First-principles data

| formula | symmetry | theory | result |
|---|---|---|---|
| rhombohedral CrCo2Ni | R-3m | r²SCAN | magnetization 0.016 T; spin polarization at the Fermi level -73 % |
| Tl6RuO6 | R-3 | r²SCAN | magnetization 0.099 T; spin polarization at the Fermi level 100 % |
| orthorhombic HfFe6Zn6 | Immm | r²SCAN | magnetization 0.87 T; spin polarization at the Fermi level -37 % |
| rhombohedral Rb3La3UTe8 | R-3m | r2SCAN+rVV10 | magnetization 0.037 T |
| Ba2MnAlTe5 | Cmc21 | r2SCAN+rVV10 | magnetization 0.15 T; spin polarization at the Fermi level 98 % |
| monoclinic Tl2CaIrO6 | P2_1/c | r²SCAN | magnetization 0.10 T; spin polarization at the Fermi level -78 % |
| cubic Ti2Fe21B6 | Fm-3m | r²SCAN | magnetization 1.83 T; spin polarization at the Fermi level -40 % |
| orthorhombic ScFe4B2 | Cmmm | r²SCAN | magnetization 1.31 T; spin polarization at the Fermi level -1 % |
| orthorhombic Y4Ga3Sn | Pmm2 | r²SCAN | magnetization 0.065 T; spin polarization at the Fermi level 3 % |
| monoclinic YCrTiO6 | Cc | r2SCAN+U | magnetization 0.11 T |
| orthorhombic RbZnPuTe3 | Cmcm | r2SCAN+rVV10 | magnetization 0.28 T |
| trigonal RbCdCrBr6 | P312 | r2SCAN+U+rVV10 | magnetization 0.12 T |
| Rb2MnI6 | Fm-3m | r2SCAN+U+rVV10 | magnetization 0.10 T; spin polarization at the Fermi level 50 % |
| Pt2MnGa | I4/mmm | r²SCAN | magnetization 0.87 T; spin polarization at the Fermi level -18 % |
| triclinic KCaCo2Cl8 | P-1 | r2SCAN+U+rVV10 | magnetization 0.26 T |
| monoclinic Ba3Ce2PaP6 | C2/m | r2SCAN+rVV10 | magnetization 0.034 T; spin polarization at the Fermi level 100 % |
| trigonal Cs3CeCu2Br9 | P-3m1 | r2SCAN+rVV10 | magnetization 0.038 T; spin polarization at the Fermi level -1 % |
| orthorhombic Ca6InGa2 | Immm | r²SCAN | magnetization 0.016 T; spin polarization at the Fermi level 27 % |
| tetragonal BaMg30MnO32 | P4/mmm | r2SCAN+U | magnetization 0.093 T |
| K3Ce2ScS6 | C2/m | r2SCAN+rVV10 | magnetization 0.074 T |
| cubic EuTe | Pm-3m | r2SCAN+rVV10 | magnetization 1.31 T; spin polarization at the Fermi level 100 % |
| orthorhombic UFeAl | Amm2 | r²SCAN | magnetization 0.22 T; spin polarization at the Fermi level 43 % |
| orthorhombic gersdorffite (NiAsS) | - | r²SCAN | magnetization 0.18 T; spin polarization at the Fermi level -42 % |
| tetragonal Ba2C | P4/mmm | r²SCAN | magnetization 0.044 T; spin polarization at the Fermi level -15 % |
| rhombohedral ZrTi4Se8 | R-3m | r²SCAN | magnetization 0.046 T; spin polarization at the Fermi level 23 % |
| monoclinic Co2Ni6Pt | C2/m | r²SCAN | magnetization 1.00 T; spin polarization at the Fermi level -70 % |
| monoclinic Cs2U2ZrSe6 | C2/m | r2SCAN+rVV10 | magnetization 0.19 T; spin polarization at the Fermi level 100 % |
| trigonal YScNpO6 | P-31c | r²SCAN | magnetization 0.094 T |
| monoclinic NaLi2TiF8 | P2/m | r²SCAN | magnetization 0.084 T |
| Fr2MoCl6 | Fm-3m | r2SCAN+U+rVV10 | magnetization 0.084 T |
| monoclinic RbBa2CeBr8 | P2/m | r2SCAN+U | magnetization 0.023 T |
| trigonal LiInNpCl6 | P-31c | r2SCAN+U | magnetization 0.13 T |